Calculated properties

compound & symmetry & method & magnetization M [μB per atom] \\
\hline
hexagonal tungsten mononitride & P$\bar{6}$m2, no. 187 & r²SCAN & 0.00 \\
tetragonal BaFe$_{2}$GeSe$_{6}$ & P42$_{1}$2, no. 90 & r²SCAN & 0.00 \\